First-principles data

Compound & Symmetry & Method & Mass that the first step takes up as O2 [%] \\
\hline
In$_{2}$SnSe & I-42d, #122 & r2SCAN+rVV10 & 5.6 \\
Sc$_{2}$GeSe & R-3m, #166 & r2SCAN+rVV10 & 2.0 \\
Cu$_{2}$HgSiSe$_{2}$S$_{2}$ & C2, #5 & r2SCAN+rVV10 & 1.1 \\
Bi$_{2}$TeS$_{2}$ & R-3m, #166 & r2SCAN+rVV10 & 7.9 \\
KAg2Te2 & I4/mmm & r2SCAN+rVV10 & 0.8 \\
TiMoN$_{2}$ & P6$_{3}$/mmc, #194 & r²SCAN & 3.7 \\